Computed values

compound & symmetry & case & method & remark & substitution energy [eV] \\
\hline
ordered CdSn0.5Ge0.5O3 & R3, #146 & Bi incorporated on the Ge sublattice, 1 in 4 & PET-OMat-S (machine-learned potential) & - & 2.5 \\
MoSi2 & Fmmm, #69 & Mn incorporated on the Mo sublattice, under +0.75% of biaxial strain in the (110) plane, 1 in 9 & PBE & - & 1.0 \\
Ir2SbAsS2 & P2_1, #4 & Te incorporated on the Sb sublattice, 1 in 4 & AM05 & doubtful: it includes the strain energy of another functional's geometry & 1.1 \\
tetragonal InTlTe2 & I4/mcm, #140 & Mg incorporated on the Tl sublattice, 1 in 8 & PBE & doubtful & 0.5 \\
AlGaZnO4 & Imma, #74 & In incorporated on the Zn sublattice, 1 in 4 & PBEsol & - & 2.1 \\
Zn6S2Se3Te & P3m1, #156 & Sb incorporated on the Se sublattice (site 1 of 3), 1 in 9 & MACE-MPA-0+D3(BJ) (machine-learned potential) & - & 2.2 \\
ordered Sn0.125Si0.375Ge0.5 & R3m, #160 & Al incorporated on the Sn sublattice, 1 in 4 & PBEsol & - & -0.2 \\
ordered PbS0.2Se0.8 & C2/m, #12 & Al incorporated on the Pb sublattice (site 1 of 3), 1 in 15 & PBEsol & - & 0.3 \\
GaInO3 & P6_3/mmc, #194 & N incorporated on the O sublattice (3-fold site), 1 in 18 & PBE & - & 4.1 \\
Al3GaIn2N6 & P3m1, #156 & S incorporated on the N sublattice (site 4 of 6), 1 in 18 & MACE-MPA-0 (machine-learned potential) & - & 1.0 \\
ordered SnSe1.5S0.5 & - & Ga incorporated on the Sn sublattice (next to 6 Se) in a sheet, 1 in 12 & PET-OMat-S (machine-learned potential) & - & 0.3 \\
ZnGeN2 & P3m1 & Sb substituting for Ge, 1 in 9 & PBE & doubtful & 2.1 \\
RuCu2Al6 & P-3m1 & Mn substituting for Cu, 1 in 8 & PBE & doubtful: it includes the strain energy of another functional's geometry & 0.9 \\
delafossite InCuO2 & R-3m, #166 & Sn incorporated on the In sublattice, 1 in 7 & r2SCAN+rVV10 & - & 1.0 \\
SrPd2Ge2 & I4/mmm & Si substituting for Ge, 1 in 10 & PBEsol & - & -0.1 \\
ordered GaSe0.75S0.25 & - & Cd incorporated on the Ga sublattice (site 4 of 4) in a sheet, 1 in 16 & PBEsol & - & 1.3 \\
AlScGa4N6 & Cm, #8 & C incorporated on the N sublattice (site 2 of 6), 1 in 18 & r2SCAN & - & 4.3 \\
In2GeSiO7 & Cm & H substituting for O (site 3 of 5), 1 in 21 & LDA & doubtful: it includes the strain energy of another functional's geometry & 4.9 \\
AuBe5-type Cu5Lu & - & Zn incorporated on the Cu sublattice (16-fold site), 1 in 20 & PBE & - & -0.3 \\
GaIn2Sb3 & Cm, #8 & Ge incorporated on the Ga sublattice, 1 in 5 & PBEsol & doubtful & 0.7 \\
CSi7 & P-4m2 & N substituting for C, 1 in 4 & MACE-MPA-0 (machine-learned potential) & - & -0.8 \\
3R-Ta2CS2 & R-3m, #166 & I incorporated on the S sublattice, 1 in 14 & PET-OMat-S (machine-learned potential) & doubtful: it includes the strain energy of another functional's geometry & 0.9 \\
TiCrP & P-62m & Nb substituting for Cr, 1 in 9 & PBEsol & - & 0.7 \\
Al3Ga2InP6 & Pm, #6 & Si incorporated on the Ga sublattice (site 2 of 2), 1 in 4 & PBEsol & doubtful & 1.3 \\
InHg & R-3m, #166 & Sn incorporated on the In sublattice, under +2.4% of biaxial strain in the (0001) plane, 1 in 16 & r2SCAN+D3(BJ) & - & 0.3 \\
Al2NP & P3m1 & Si substituting for P, 1 in 9 & LDA & doubtful: it includes the strain energy of another functional's geometry & 2.3 \\
VWS4 & P-6m2, #187 & Ga incorporated on the vanadium sublattice, 1 in 4 & MACE-MPA-0 (machine-learned potential) & doubtful: it includes the strain energy of another functional's geometry & 2.8 \\
CoNi3Si2 & Pmc21 & Sb substituting for Si (next to 4 Co and 6 Ni), 1 in 8 & r2SCAN & - & 2.2 \\
Al2Fe6C & P4/mmm, #123 & Mo incorporated on the Fe sublattice (14-fold site), 1 in 24 & PBEsol & - & 1.1 \\
ordered WGe0.75Si1.25 & Amm2, #38 & Sn incorporated on the Ge sublattice (site 2 of 3), 1 in 6 & PBEsol & - & 1.2 \\
ordered Hf0.5Zr0.5O2 & Cmmm, #65 & Y incorporated on the Zr sublattice, 1 in 4 & PET-OMat-S (machine-learned potential) & - & 2.3 \\
AlGa4InP6 & P3m1, #156 & Fe incorporated on the Ga sublattice (site 1 of 4), 1 in 12 & PBEsol & - & 1.7 \\